TaGa3, (100) surface slab, thickness: approx. 10 Å | GGA-PBEsol | work function Φ: 4.51 eV
NbAs2(100) surface in C2/m, monoclinic, t_film = 8.2 Å | GGA-PBE | work function Φ: 4.57 eV
AgCuSn(001) surface in I4/mmm, tetragonal, t_film = 6.4 Å | r2SCAN meta-GGA (remark: doubtful: the k-mesh, or the interpolation on it, may be too coarse) | work function Φ: 4.06 eV
TiH2, (101) surface slab, thickness: approx. 8 Å | DFT-LDA | work function Φ: 4.44 eV
HfNi2GaAs(100) surface in I4mm, tetragonal, t_film = 7.6 Å | GGA-PBE | work function Φ: 3.96 eV
KMo2AgC2(11-20) surface in P-6m2, hexagonal, t_film = 6.2 Å | GGA-PBEsol | work function Φ: 3.28 eV
β-brass (CuZn), (110) slab, t_film = 10.3 Å | PBE+D3 | work function Φ: 4.66 eV
Ni2GaAs(100) surface in Pmn2_1, orthorhombic, t_film = 6.9 Å | DFT-LDA | work function Φ: 4.93 eV
Fe3Co(010) surface in Cmmm, orthorhombic, t_film = 4.0 Å | GGA-PBE | work function Φ: 3.71 eV
rutile VO2 in P42/mnm, (100) surface, 6.9 Å film | GGA-PBE | work function Φ: 5.78 eV; vs observed: VO2 (P21/c): work function = 4.81 eV
MoGeSi(110) surface in I4mm, tetragonal, t_film = 4.6 Å | GGA-PBEsol | work function Φ: 4.31 eV
LaPd2Sb2 in P4/nmm, (100) surface, 4.6 Å film | GGA-PBEsol | work function Φ: 4.29 eV